Calculated properties

[Bi(C2O4)(OH)(H2O)3](aq), pentagonal pyramidal, singlet, ligand bound by 2 carboxyl O; ligand, in any protonation state: oxalate; ωB97M-V/SMD//B3LYP-D4 with no outer waters; IAO partial charge of Bi 1.76 e; IAO charge on the oxalate ligand -1.54 e; IAO charge on the hydroxide ligand -0.55 e; mean IAO charge of the aqua ligands 0.11 e; charge of the most positive hydrogen atom in the intrinsic atomic orbital basis 0.428 e